Simulation summary

| compound | case | functional | remark | result |
|---|---|---|---|---|
| amorphous SiO2 of ordinary density, built by bond switching | one N2 molecule, at one cell's bottleneck, in a ring of 7 Si and 7 O atoms, centred 2.32 Å from the nearest atom of the undisturbed glass, closest contact N to O 2.53 Å | transition-state theory on r²SCAN+rVV10 | this method missed its lab check on average over such films; the glass is a bond-switching model; uncertain by an order of magnitude or more; this model of silica is too open, and so too permeable | log10 P at 25 °C for that cell (dilute-gas permeability P in mol/(m·s·Pa)) -33.0; log10 P at 200 °C for that cell (dilute-gas permeability P in mol/(m·s·Pa)) -26.4; log10 P at 400 °C for that cell (dilute-gas permeability P in mol/(m·s·Pa)) -23.0; log10 P at 900 °C for that cell (dilute-gas permeability P in mol/(m·s·Pa)) -19.5 |
| OSG (SiCOH) with a Si-CH2-Si to Si-O-Si ratio of 1:3 (Si32C16O48H32 cell) | one HCl molecule, single-cell bottleneck in a ring containing 10 silicon, 3 carbon and 7 oxygen atoms, center-to-nearest-atom distance 1.3 Å in the pristine glass, closest approach 1.71 Å between H and O | transition-state theory on r²SCAN+rVV10 | not checked against measurements; the glass is a bond-switching model; may hold only below about 10^4 Pa; the top is approximate, as no saddle converged; uncertain by an order of magnitude or more; a real film may be far more permeable | log10 P at 25 °C for that cell (dilute-gas permeability P in mol/(m·s·Pa)) -35.2 |
| amorphous Si40O40N18C10H14 cell representing SiOCN with 11 at.% H | one NO molecule, at one cell's bottleneck, in a ring of 9 Si, 2 C, 4 N and 3 O atoms, centred 1.96 Å from the nearest atom of the undisturbed glass, closest contact N to H 2.33 Å | transition-state theory on r²SCAN+rVV10 | not checked against measurements; the glass is a bond-switching model; the search can miss sites where the gas takes an electron or reacts; uncertain by an order of magnitude or more; a real film may be far more permeable | log10 P at 200 °C for that cell (dilute-gas permeability P in mol/(m·s·Pa)) -23.9; log10 P at 400 °C for that cell (dilute-gas permeability P in mol/(m·s·Pa)) -21.4 |
| methylated silica glass (SiCOH) with equal numbers of methyl groups and Si atoms (simulation cell Si22C22O33H66) | one Ne atom | transition-state theory on r²SCAN on r²SCAN+rVV10 geometries | not checked against measurements; the glass is a bond-switching model; uncertain by an order of magnitude or more; a real film may be far more permeable; in some cells the gas only turns or shifts at the saddle, or what the saddle joins is unconfirmed, or the barrier is only a lower bound for its path, or one of the path's saddles is unconfirmed, so the barrier may be too low | common logarithm of the infinite-dilution permeability in mol m⁻¹ s⁻¹ Pa⁻¹ at T = 25 °C (median of 5 supercells) -17.1; common logarithm of the infinite-dilution permeability in mol m⁻¹ s⁻¹ Pa⁻¹ at T = 200 °C (median of 5 supercells) -15.6; common logarithm of the infinite-dilution permeability in mol m⁻¹ s⁻¹ Pa⁻¹ at T = 400 °C (median of 5 supercells) -14.9 |
| amorphous Si28B24N54C8H10 cell representing SiBCN with 8 at.% H | one H2O molecule, at one supercell's bottleneck, with a closest O–B contact of 1.63 Å and its centre 1.7 Å from the nearest atom of the empty host | transition-state theory on r²SCAN+rVV10 | not checked against measurements; the glass is a bond-switching model; may hold only below about 10^-3 Pa; for the intact gas, which may also react with the glass; the gas only turns or shifts at the saddle; uncertain by an order of magnitude or more; a real film may be far more permeable | log10 P at 25 °C for that cell (dilute-gas permeability P in mol/(m·s·Pa)) -20.5 |
| H-free amorphous silicon oxycarbide with 9 at.% C (Si42C10O64 model) | one HCl molecule | transition-state theory on r²SCAN+rVV10 | not checked against measurements; the glass is a bond-switching model; for the intact gas, which may also react with the glass; uncertain by an order of magnitude or more; a real film may be far more permeable; in some cells the top is approximate, as no saddle converged | common logarithm of the infinite-dilution permeability in mol m⁻¹ s⁻¹ Pa⁻¹ at T = 200 °C (median of 5 supercells) -23.2; common logarithm of the infinite-dilution permeability in mol m⁻¹ s⁻¹ Pa⁻¹ at T = 400 °C (median of 5 supercells) -21.0; common logarithm of the infinite-dilution permeability in mol m⁻¹ s⁻¹ Pa⁻¹ at T = 900 °C (median of 5 supercells) -18.7 |
| organosilicate glass (SiCOH) with two methyl groups to three Si (modelled as Si27C18O45H54) | one Xe atom, at one cell's bottleneck, centred 1.54 Å from the nearest atom of the undisturbed glass, closest contact Xe to H 2.90 Å | transition-state theory on r²SCAN+rVV10 | not checked against measurements; the glass is a bond-switching model; uncertain by an order of magnitude or more; a real film may be far more permeable | log10 P at 25 °C for that cell (dilute-gas permeability P in mol/(m·s·Pa)) -29.9; log10 P at 200 °C for that cell (dilute-gas permeability P in mol/(m·s·Pa)) -24.1; log10 P at 400 °C for that cell (dilute-gas permeability P in mol/(m·s·Pa)) -21.1 |
| amorphous Si28B6P4O75 (BPSG, 3 B : 2 P : 14 Si) | one Xe atom, at one supercell's bottleneck, with a closest Xe–O contact of 2.83 Å and its centre 1.57 Å from the nearest atom of the empty host | transition-state theory on r²SCAN+rVV10 | not checked against measurements; the glass is a bond-switching model; a lower path may be missing; uncertain by an order of magnitude or more; a real film may be far more permeable | log10 P at 25 °C for that cell (dilute-gas permeability P in mol/(m·s·Pa)) -55.6; log10 P at 200 °C for that cell (dilute-gas permeability P in mol/(m·s·Pa)) -40.4; log10 P at 400 °C for that cell (dilute-gas permeability P in mol/(m·s·Pa)) -32.7; log10 P at 900 °C for that cell (dilute-gas permeability P in mol/(m·s·Pa)) -24.9 |